Compound & Symmetry & Case & Functional & Result \\
\hline
Cd$_{2}$SeS(10$\bar{1}$0) & P3m1 & - & r²SCAN & surface energy 0.37 J/m2 \\
KSnSb & P63mc & temperature: 600, doping: 19 & r²SCAN & complexity factor with 10¹⁹ electrons per cm³ at 600 K 7.3; ratio of the best axis's peak power factor with electrons at 600 K to the worst axis's at that doping 2.6; complexity factor with 10¹⁹ holes per cm³ at 600 K 1.3; ratio of the best axis's peak power factor with holes at 600 K to the worst axis's at that doping 4.5 \\
Be$_{4}$TeO$_{7}$ & F$\bar{4}$3m & - & DD-r2SCANH with spin-orbit coupling & excess of the least direct gap over the band gap by DD-r2SCANH 0.00 eV \\
Sr$_{3}$CaSn$_{4}$O$_{12}$ & Pm & - & r2SCAN with the gap of HSE06, with independent particles & film's extinction coefficient k at 248 nm 0.26; film's refractive index n at 248 nm 2.17 \\
GdZnIn$_{2}$ & C2/m & - & r²SCAN & shear modulus 33 GPa; Young's modulus 85 GPa \\
CaMg$_{4}$Zn & Pmma & - & PBEsol & magnetic moment 0.00 μB/atom \\
HfTi$_{3}$O$_{8}$(0 1 0) & P$\bar{1}$ & - & r²SCAN & surface energy 0.95 J/m2 \\
Li$_{5}$NbO$_{5}$(0 1 1) & P$\bar{1}$ & - & r²SCAN & ionization potential 5.88 eV \\
γ-sulfur trioxide trimer(1 3 0) & Pna2$_{1}$ & - & r2SCAN+rVV10 & surface energy 0.11 J/m2 \\
antimony selenoiodide & Pnma & - & a photodiode's simulation (drift-diffusion, with HSE06's gap and AMSET on r2SCAN's bands) & photodiode bandwidth 1.52 GHz; bandwidth-efficiency product 1.52 GHz; saturation current density 479.3 A/cm²; quantum efficiency at 355 nm 100 % \\
Ga$_{4}$SnSb$_{2}$Se & I$\bar{4}$ & - & r2SCAN+rVV10 & computed band gap 0.14 eV \\
Y4ZnS2 & Cmcm & - & r²SCAN & computed band gap 0.00 eV \\
LaAg3S3 & R-3 & - & HSE06 & computed band gap 2.25 eV \\
Rb$_{2}$Zn$_{3}$O$_{4}$ & C2/c & - & r²SCAN & lattice thermal conductivity in its best direction at 300 K by the Boltzmann equation in r2SCAN 3.12 W/(m K) \\
chalcopyrite ZnSiP2 & I-42d & temperature: 300, mass of: Zn, mass: 112.4 & Boltzmann equation in r2SCAN+rVV10, with Zn's mass set to 112.4 & share of the lattice thermal conductivity that is tunnelling between modes at 300 K by the Boltzmann equation in r2SCAN, with one element's mass changed 0.47 %; share of the heat-carrying phonons' scattering that is by four-phonon collisions at 300 K by the Boltzmann equation in r2SCAN, with one element's mass changed 7.4 %; free path beyond which half of the heat is carried at 300 K by the Boltzmann equation in r2SCAN, with one element's mass changed 770.6 nm; lattice thermal conductivity along a at 300 K by the Boltzmann equation in r2SCAN, with one element's mass changed 24.83 W/(m K); lattice thermal conductivity along b at 300 K by the Boltzmann equation in r2SCAN, with one element's mass changed 24.83 W/(m K); lattice thermal conductivity along c at 300 K by the Boltzmann equation in r2SCAN, with one element's mass changed 24.49 W/(m K) \\
double perovskite bismuth nickel manganese oxide(1 1 $\bar{1}$) & P2$_{1}$/c & - & r²SCAN & surface energy 0.98 J/m2 \\